Simulation summary

- amorphous form of InGaZnO4, In atom (neighbours O at 2.03, 2.12 and 2.21 Å; nearest metal Ga at 3.00 Å; 3.94 Å from the defect) with the most spin in its sphere at an O vacancy holding one H (charge 0; as H on metal; the missing O was bonded to 3 In and 1 Zn; nearest metals In at 2.1 Å, Zn at 2.3 Å, In at 2.5 Å, In at 2.8 Å and Ga at 3.0 Å): HSE06 on r2SCAN geometries (remark: not checked against measurements; a learned potential made the glass; this method's Ga and In couplings were 30 to 70% too small in two measured radicals; the isotropic part lacks core polarization; this form is never the stable one in HSE06) isotropic ¹¹⁵In hyperfine coupling 6805 MHz, principal ¹¹⁵In hyperfine value (smallest in size) 6706 MHz, principal ¹¹⁵In hyperfine value (middle in size) 6709 MHz, principal ¹¹⁵In hyperfine value (largest in size) 6998 MHz